Simulation summary

At the HSE06 hybrid DFT level, K2MnSe2 in #72 shows a formation enthalpy of -1.3 eV/atom.

At the GGA-PBEsol level, LuRe2OsSi2 in #38 shows an atomic volume of 16 Å^3/atom.